Simulation summary

[hybrid DFT (HSE06)] tetragonal zinc(II) oxide (space group P4_2/mnm, No. 136): least vertical distance from the electrons' band to the next, near its edge, in HSE06, up to 5 eV = 4.63 eV, limited density-of-states mass of the electrons in HSE06 = 0.27 mₑ
[hybrid DFT (HSE06)] hexagonal Sc3Al3C2O5 (space group P6_3/mmc, No. 194): least vertical distance from the electrons' band to the next, near its edge, in HSE06, up to 5 eV = 0.00 eV, limited density-of-states mass of the electrons in HSE06 = 1.20 mₑ
[hybrid DFT (HSE06)] monoclinic germanium monosulfide (space group P2_1/m, No. 11), carriers: electrons: least vertical distance from the electrons' band to the next, near its edge, in HSE06, up to 5 eV = 1.21 eV, ratio of the heaviest to the lightest electron mass within the layers in HSE06 = 12.2, electron mass in the lightest direction within the layers in HSE06 = 0.14 mₑ
[hybrid DFT (HSE06)] monoclinic TiSn5O12 (space group Pc, No. 7), carriers: electrons: least vertical distance from the electrons' band to the next, near its edge, in HSE06, up to 5 eV = 0.44 eV
[hybrid DFT (HSE06)] tetragonal lead(II) selenide (space group I4_1/amd, No. 141), carriers: electrons: least vertical distance from the electrons' band to the next, near its edge, in HSE06, up to 5 eV = 0.07 eV
[hybrid DFT (HSE06)] Mg4Se3S (space group R-3m): least vertical distance from the electrons' band to the next, near its edge, in HSE06, up to 5 eV = 1.22 eV, limited density-of-states mass of the electrons in HSE06 = 0.65 mₑ
[hybrid DFT (HSE06)] tetragonal Be3Sn2P4Se (space group I-4m2, No. 119): least vertical distance from the electrons' band to the next, near its edge, in HSE06, up to 5 eV = 0.17 eV
[hybrid DFT (HSE06)] 2H-tungsten diselenide (space group P6_3/mmc, No. 194): least vertical distance from the electrons' band to the next, near its edge, in HSE06, up to 5 eV = 0.73 eV, limited density-of-states mass of the electrons in HSE06 = 1.55 mₑ
[hybrid DFT (HSE06)] tetragonal NaSr2SbO (space group P4/mmm, No. 123), carriers: both: least vertical distance from the electrons' band to the next, near its edge, in HSE06, up to 5 eV = 1.41 eV, hole mass in HSE06, in the lightest direction = 0.09 mₑ, hole mass in HSE06, in the heaviest direction = 0.53 mₑ, assured density-of-states mass of the holes in HSE06 = 0.26 mₑ, complexity factor of the holes in HSE06 = 1.5, assured complexity factor of the holes in HSE06 = 1.5
[hybrid DFT (HSE06)] orthorhombic InAsS3 (space group Pnma, No. 62), carriers: electrons: least vertical distance from the electrons' band to the next, near its edge, in HSE06, up to 5 eV = 0.05 eV, limited density-of-states mass of the electrons in HSE06 = 1.15 mₑ
[hybrid DFT (HSE06)] tetragonal In2GeSe (space group I-42d, No. 122), carriers: electrons: least vertical distance from the electrons' band to the next, near its edge, in HSE06, up to 5 eV = 1.66 eV
[hybrid DFT (HSE06)] CuTeBr (space group P4122), carriers: electrons: least vertical distance from the electrons' band to the next, near its edge, in HSE06, up to 5 eV = 0.24 eV, limited density-of-states mass of the electrons in HSE06 = 0.51 mₑ